{"compound": "monoclinic Ca2RhIn", "space_group": "Cm, no. 8", "method": "r2SCAN+rVV10", "imaginary part of the dielectric constant due to interband transitions at 3 eV": 8.1, "imaginary part of the dielectric constant due to interband transitions at 5 eV": 4.4}
{"compound": "orthorhombic YSc2Pt", "space_group": "Immm, no. 71", "method": "r2SCAN", "imaginary part of the dielectric constant due to interband transitions at 3 eV": 6.8, "imaginary part of the dielectric constant due to interband transitions at 5 eV": 7.5}
{"compound": "Mg2Rh9Ir", "space_group": "P4/mmm", "method": "r2SCAN", "imaginary part of the dielectric constant due to interband transitions at 3 eV": 15, "imaginary part of the dielectric constant due to interband transitions at 5 eV": 5.1}
{"compound": "Th2Co2Au", "space_group": "Cmmm", "method": "r2SCAN", "imaginary part of the dielectric constant due to interband transitions at 0.5 eV": 72, "imaginary part of the dielectric constant due to interband transitions at 0.75 eV": 49, "imaginary part of the dielectric constant due to interband transitions at 1 eV": 37, "imaginary part of the dielectric constant due to interband transitions at 1.25 eV": 32, "imaginary part of the dielectric constant due to interband transitions at 1.5 eV": 30, "imaginary part of the dielectric constant due to interband transitions at 2 eV": 27}
{"compound": "tetragonal La8Al", "space_group": "I4/mmm, no. 139", "method": "r2SCAN", "imaginary part of the dielectric constant due to interband transitions at 0.5 eV": 142, "imaginary part of the dielectric constant due to interband transitions at 0.75 eV": 76, "imaginary part of the dielectric constant due to interband transitions at 1 eV": 52, "imaginary part of the dielectric constant due to interband transitions at 1.25 eV": 43, "imaginary part of the dielectric constant due to interband transitions at 1.5 eV": 35, "imaginary part of the dielectric constant due to interband transitions at 2 eV": 24}
{"compound": "orthorhombic YScGe2", "space_group": "Pmc2_1, no. 26", "method": "r2SCAN", "imaginary part of the dielectric constant due to interband transitions at 0.5 eV": 14, "imaginary part of the dielectric constant due to interband transitions at 0.75 eV": 25, "imaginary part of the dielectric constant due to interband transitions at 1 eV": 29, "imaginary part of the dielectric constant due to interband transitions at 1.25 eV": 14, "imaginary part of the dielectric constant due to interband transitions at 1.5 eV": 13, "imaginary part of the dielectric constant due to interband transitions at 2 eV": 14}
{"compound": "orthorhombic Zr2Ni3Pt3", "space_group": "Pmmm, no. 47", "method": "r2SCAN", "imaginary part of the dielectric constant due to interband transitions at 3 eV": 29, "imaginary part of the dielectric constant due to interband transitions at 5 eV": 8.0}
{"compound": "tetragonal La2Pd3Al4Sn", "space_group": "P-4m2, no. 115", "method": "r2SCAN", "imaginary part of the dielectric constant due to interband transitions at 3 eV": 8.9, "imaginary part of the dielectric constant due to interband transitions at 5 eV": 8.6}
{"compound": "cubic Ca4Pt7Ge6", "space_group": "Im-3m, no. 229", "method": "r2SCAN", "imaginary part of the dielectric constant due to interband transitions at 0.5 eV": 67, "imaginary part of the dielectric constant due to interband transitions at 0.75 eV": 77, "imaginary part of the dielectric constant due to interband transitions at 1 eV": 33, "imaginary part of the dielectric constant due to interband transitions at 1.25 eV": 29, "imaginary part of the dielectric constant due to interband transitions at 1.5 eV": 28, "imaginary part of the dielectric constant due to interband transitions at 2 eV": 21}
{"compound": "monoclinic Sc2CuZn2", "space_group": "C2/m, no. 12", "method": "r2SCAN", "imaginary part of the dielectric constant due to interband transitions at 3 eV": 9.0, "imaginary part of the dielectric constant due to interband transitions at 5 eV": 8.1}
{"compound": "rhombohedral LaAu4Ga2Al", "space_group": "R-3m, no. 166", "method": "r2SCAN", "imaginary part of the dielectric constant due to interband transitions at 0.5 eV": 82, "imaginary part of the dielectric constant due to interband transitions at 0.75 eV": 82, "imaginary part of the dielectric constant due to interband transitions at 1 eV": 52, "imaginary part of the dielectric constant due to interband transitions at 1.25 eV": 37, "imaginary part of the dielectric constant due to interband transitions at 1.5 eV": 25, "imaginary part of the dielectric constant due to interband transitions at 2 eV": 20}
{"compound": "Sc6Zn2Al", "space_group": "Immm", "method": "r2SCAN", "imaginary part of the dielectric constant due to interband transitions at 0.5 eV": 72, "imaginary part of the dielectric constant due to interband transitions at 0.75 eV": 48, "imaginary part of the dielectric constant due to interband transitions at 1 eV": 40, "imaginary part of the dielectric constant due to interband transitions at 1.25 eV": 30, "imaginary part of the dielectric constant due to interband transitions at 1.5 eV": 27, "imaginary part of the dielectric constant due to interband transitions at 2 eV": 15}
{"compound": "orthorhombic La3SnTe2", "space_group": "Immm, no. 71", "method": "r2SCAN+rVV10", "imaginary part of the dielectric constant due to interband transitions at 3 eV": 7.0, "imaginary part of the dielectric constant due to interband transitions at 5 eV": 8.6}
{"compound": "Mn3Pt", "space_group": "P63/mmc", "method": "r2SCAN", "imaginary part of the dielectric constant due to interband transitions at 3 eV": 17, "imaginary part of the dielectric constant due to interband transitions at 5 eV": 8.7}
{"compound": "Ag6AlSb", "space_group": "P4/mmm", "method": "r2SCAN", "imaginary part of the dielectric constant due to interband transitions at 3 eV": 11, "imaginary part of the dielectric constant due to interband transitions at 5 eV": 5.0}
{"compound": "orthorhombic MoNiPt2", "space_group": "Pmmn, no. 59", "method": "r2SCAN", "imaginary part of the dielectric constant due to interband transitions at 0.5 eV": 55, "imaginary part of the dielectric constant due to interband transitions at 0.75 eV": 51, "imaginary part of the dielectric constant due to interband transitions at 1 eV": 51, "imaginary part of the dielectric constant due to interband transitions at 1.25 eV": 47, "imaginary part of the dielectric constant due to interband transitions at 1.5 eV": 45, "imaginary part of the dielectric constant due to interband transitions at 2 eV": 48}
{"compound": "trigonal Mg6IrAg2", "space_group": "P-3m1, no. 164", "method": "r2SCAN", "imaginary part of the dielectric constant due to interband transitions at 0.5 eV": 58, "imaginary part of the dielectric constant due to interband transitions at 0.75 eV": 58, "imaginary part of the dielectric constant due to interband transitions at 1 eV": 28, "imaginary part of the dielectric constant due to interband transitions at 1.25 eV": 24, "imaginary part of the dielectric constant due to interband transitions at 1.5 eV": 26, "imaginary part of the dielectric constant due to interband transitions at 2 eV": 18}
{"compound": "orthorhombic ordered Zr0.5Ti0.5Mo7", "space_group": "Cmmm, no. 65", "method": "r2SCAN", "imaginary part of the dielectric constant due to interband transitions at 3 eV": 23, "imaginary part of the dielectric constant due to interband transitions at 5 eV": 17}
{"compound": "tetragonal Sc2HfCu", "space_group": "P4/mmm, no. 123", "method": "r2SCAN", "imaginary part of the dielectric constant due to interband transitions at 3 eV": 10, "imaginary part of the dielectric constant due to interband transitions at 5 eV": 7.8}
{"compound": "monoclinic Zr5Te", "space_group": "C2/m, no. 12", "method": "r2SCAN", "imaginary part of the dielectric constant due to interband transitions at 0.5 eV": 62, "imaginary part of the dielectric constant due to interband transitions at 0.75 eV": 53, "imaginary part of the dielectric constant due to interband transitions at 1 eV": 46, "imaginary part of the dielectric constant due to interband transitions at 1.25 eV": 35, "imaginary part of the dielectric constant due to interband transitions at 1.5 eV": 31, "imaginary part of the dielectric constant due to interband transitions at 2 eV": 23}
{"compound": "C36 ThMg2", "method": "r2SCAN", "imaginary part of the dielectric constant due to interband transitions at 0.5 eV": 135, "imaginary part of the dielectric constant due to interband transitions at 0.75 eV": 79, "imaginary part of the dielectric constant due to interband transitions at 1 eV": 58, "imaginary part of the dielectric constant due to interband transitions at 1.25 eV": 47, "imaginary part of the dielectric constant due to interband transitions at 1.5 eV": 38, "imaginary part of the dielectric constant due to interband transitions at 2 eV": 24}
{"compound": "monoclinic LaOsGeSi", "space_group": "P2_1/m, no. 11", "method": "r2SCAN", "imaginary part of the dielectric constant due to interband transitions at 3 eV": 13, "imaginary part of the dielectric constant due to interband transitions at 5 eV": 11}
{"compound": "monoclinic Ca3Cu3Ge", "space_group": "C2/m, no. 12", "method": "r2SCAN", "imaginary part of the dielectric constant due to interband transitions at 0.5 eV": 72, "imaginary part of the dielectric constant due to interband transitions at 0.75 eV": 41, "imaginary part of the dielectric constant due to interband transitions at 1 eV": 30, "imaginary part of the dielectric constant due to interband transitions at 1.25 eV": 21, "imaginary part of the dielectric constant due to interband transitions at 1.5 eV": 16, "imaginary part of the dielectric constant due to interband transitions at 2 eV": 12}
{"compound": "hexagonal Mg14AlSb", "space_group": "P-6m2, no. 187", "method": "r2SCAN", "imaginary part of the dielectric constant due to interband transitions at 3 eV": 4.9, "imaginary part of the dielectric constant due to interband transitions at 5 eV": 0.98}